DFT results

We ran DFT-PBEsol on B2CaO4 in I4/m and found that its formation energy is -2.67 eV/atom. In experiments on B2CaO4 (Pbcn), the formation enthalpy is -2031 kJ/mol, or -3.0071 eV/atom (298 K).

We ran SCAN on Bi2SbSc in Cmc21 (remark: doubtful: it includes the strain energy of another functional's geometry) and found that its formation energy is -0.33 eV/atom.

When Al3In2Sb7Ti2 in R3m is calculated with PET-OMat-S (machine-learned potential), the formation energy is -0.05 eV/atom.

When Cd5SSe3Te in R3m is calculated with DFT-r2SCAN, the formation energy is -0.59 eV/atom.

When FePd2 in Pnma is calculated with PET-OMat-S (machine-learned potential), the formation energy is -0.10 eV/atom.

When AsGa2P2Sb in Pmm2 is calculated with AM05 (remark: doubtful: it includes the strain energy of another functional's geometry), the formation energy is 0.02 eV/atom.

When Cr2NbTe6 in P-31m is calculated with DFT-PBEsol (remark: not the ground state), the formation energy is -0.21 eV/atom.

When GaNiPdPt in P4/nmm is calculated with DFT-HSE06, the formation energy is -0.52 eV/atom.

We ran DFT (LDA) on Pd5PbGe in P4/mmm and found that its formation energy is -0.42 eV/atom.

When As2Cs3K2Rb in P3m1 is calculated with PBEsol+D3(BJ) (remark: doubtful: it includes the strain energy of another functional's geometry), the formation energy is -0.35 eV/atom.

When AlIn3La12 in P4/mmm is calculated with SG4 (remark: doubtful: it includes the strain energy of another functional's geometry), the formation energy is -0.28 eV/atom.

We ran DFT (LDA) on TiPtSn2S8 in P2/m (remark: doubtful: it includes the strain energy of another functional's geometry) and found that its formation energy is -0.76 eV/atom.